crystal; space group; case; functional; remark; result; experimental value
LiBe₃NOF₈; R3, No. 146; (101̄1) surface plane; r²SCAN+D3; may be polar; surface energy γ 0.33 J/m2; -
CsSbTe; P2₁/m, No. 11; -; DFT-PBEsol; -; cell volume per atom 43.2 Å³ per atom; -
K3LiBr4; R-3c; element: Li; the Bethe-Salpeter equation for an X-ray absorption spectrum (on r²SCAN's bands); -; Bethe–Salpeter Li 1s photoabsorption cross section at the lowest-energy peak 7.60 Mb; -
SnO (tin monoxide); Pmn2₁, No. 31; (120) surface plane; r²SCAN+rVV10; -; surface energy γ 0.54 J/m2; -
phenakite (beryllium silicate); -; temperature: 300, grain: 20; Boltzmann equation in r²SCAN; -; "directionally averaged lattice thermal conductivity κ_L at 300 K from the r2SCAN phonon BTE 63.15 W/(m K); lowest directional κ_L at 300 K (r2SCAN, phonon BTE) 52.20 W/(m K); κ_ph anisotropy ratio (max/min, 300 K, r2SCAN-BTE) 1.63; mean relative phonon linewidth at 300 K (BTE, r2SCAN) 0.31 %; coherence fraction κ_C/(κ_P + κ_C) at 300 K from r2SCAN BTE calculations 1.43 %; isotropically averaged lattice contribution to the thermal conductivity for a crystallite size of 20 nm at 300 K (DFT, r2SCAN) 10.9 W/(m K)"; -
SnGeO4; P21/c; -; DFT-r2SCAN; -; "ρ_calc 6.65 g/cm³; energy relative to competing phases 35 meV per atom; cohesive energy (E_coh) 4.89 eV/atom"; -
RbBaSb; Pnma, No. 62; (100) surface plane; DFT-r2SCAN; -; surface energy γ 0.31 J/m2; -
Hg₅CdS₆; P31m, No. 157; (101̄0) surface plane; DFT-r2SCAN; -; IP 5.41 eV; -
Ba₂Sr₃P₃H; Cm, No. 8; -; r²SCAN+rVV10; -; cell volume per atom 28.8 Å³ per atom; -
NaSrHgBi; P4₂/mmc, No. 131; -; perturbation theory (r²SCAN); -; optical dielectric constant (AMSET input) 22.5; -
Nb₂V₄O₉; P3̄c1, No. 165; -; r²SCAN+U; -; "ρ_calc 5.34 g/cm³; energy relative to competing phases -8 meV per atom"; -
LaBe2B2O6F; Pmn21; -; DD-r²SCANH with spin-orbit coupling; -; bandgap difference (lowest direct − fundamental, DD-r2SCANH) 0.32 eV; -
WO₂ (tungsten dioxide); Fm3̄m, No. 225; temperature: 300; Boltzmann equation in r²SCAN+U; -; "average frequency-normalised phonon broadening at 300 K from r2SCAN+U Boltzmann transport calculations 0.86 %; coherence fraction κ_C/κ_L at 300 K (r2SCAN+U, BTE) 0.71 %"; -
Cu₂AlTe₂I; I4̄m2, No. 119; -; DFT-r2SCAN; -; K_0 51 GPa; -
V₂WC₃; P6₃/mmc, No. 194; -; DFT-r2SCAN; -; E_f -0.42 eV/atom; -
MoIr₃BeSi₂; Pnma, No. 62; -; DFT-PBEsol; -; cell volume per atom 12.7 Å³ per atom; -
ordered CsRb₁.₅K₀.₅TaO₄; R3, No. 146; (145̄0) surface plane; DFT-r2SCAN; perhaps lowered by a distortion; surface energy γ 0.29 J/m2; -
CaCdFeTaO₆; R3, No. 146; -; r²SCAN+U; -; "ρ_calc 6.84 g/cm³; energy relative to competing phases 25 meV per atom"; -
HfGeSe3; R3m; -; r²SCAN+rVV10; -; "shear modulus μ 22 GPa; modulus of elasticity 52 GPa"; -
ZrIBr; R3m, No. 160; -; DFT-r2SCAN; -; "ρ_calc 5.63 g/cm³; energy relative to competing phases 43 meV per atom; cohesive energy (E_coh) 3.99 eV/atom"; -
Mo7Si; Pm-3; spin-orbit: if heavy; DFT-r2SCAN; -; "Allen-Dynes logarithmic average frequency ω_ln (r2SCAN, any SOC correction included) 20.5 meV; intrinsic London penetration depth from r²SCAN, with any correction for spin-orbit coupling 62 nm; coherence length ξ of the defect-free superconductor from r2SCAN, with any correction for spin-orbit interaction 43 nm; r2SCAN Fermi-surface spread of the superconducting gap Δ_k, including any spin-orbit correction 34 %; r2SCAN λ⟨ω²⟩ with spin-orbit correction where applied 370 meV²"; -
Al2WCN2; R3m; -; DFT-r2SCAN; -; reflectance difference between polarizations at 555 nm 10 points; -
(NS₂)(AsF₆) (dithionitronium hexafluoroarsenate); C2/m, No. 12; -; rev-vdW-DF2; -; net spin moment 0.00 μB per atom; -
ordered Cd₀.₅Zn₀.₅O; Pna2₁, No. 33; (100) surface plane; DFT-r2SCAN; -; IP 5.64 eV; -
SbTeI (antimony telluroiodide); C2/m, No. 12; -; r²SCAN+rVV10; -; "ρ_calc 5.83 g/cm³; energy relative to competing phases -27 meV per atom; cohesive energy (E_coh) 2.51 eV/atom"; SbTeI (Pnma): density 5.96 g/cm³ (298 K, X-ray)
CsInTe₂; I4̄2d, No. 122; temperature: 300, bands: hse06, carriers: electrons, doping: 19; perturbation theory (r²SCAN); -; optical dielectric constant (AMSET input) 5.9; -
V₅SbO₁₅; P4/n, No. 85; -; derived from perturbation theory for the dielectric response (r²SCAN); -; "maximum refractive index n over all polarization directions 2.57; maximum principal-axis Born charge Z* for V 9.21 e"; -
Ag2Ru3Te7; Pmn21; gap: HSE06, wavelength: 438, period: 120, width: 36, height: 180; Meep, on r²SCAN; -; "438 nm extinction ratio as a wire-grid polarizer 60.3 dB; pass-axis transmittance of the wire grid at 438 nm 58 %"; -
MgIn2O4; P4122; -; DFT-HSE06; -; computed lowest direct bandgap 3.07 eV; -
AgCd₂AlS₄; I4̄2m, No. 121; -; DFT-HSE06; -; computed lowest direct bandgap 2.50 eV; -
KNbMo₂Si₆N₁₂; P6₃/mcm, No. 193; -; DFT-r2SCAN; -; K_0 113 GPa; -
layered trirutile LiNbMoO₆; -; -; r²SCANh; -; net spin moment 0.00 μB per atom; -